First-principles data

amorphous HfO$_2$ surface bearing 6.7 OH groups per nm², reaction C6H4N3* + H2O → benzotriazole + OH* at a full inhibitor layer of benzotriazole (bound by benzotriazole + OH* → C6H4N3* + H2O; 4.2 per nm²), supercell area 1.19 nm², p$_{gas}$ = 10 Pa
functional: transition-state theory on optB88-vdW//r2SCAN+rVV10
remark: r2SCAN+rVV10 missed its lab check on layers' densities and losses; one patch of a glass that a learned potential made
activation energy of the reaction from the adsorbed state, from the local Arrhenius slope at 250 °C: 0.17 eV
log10(k/s⁻¹) from the adsorbed state at 250 °C: 10.7
log10 k$_r$ (reverse reaction, k$_r$ in s⁻¹) at 250 °C: 13.0
Arrhenius activation energy of the gaseous product's desorption step, 250 °C: 1.05 eV
log10 of the desorption rate constant of the gaseous product in s⁻¹ at 250 °C: 8.6
log10 of the reactive uptake coefficient at 250 °C: -1.7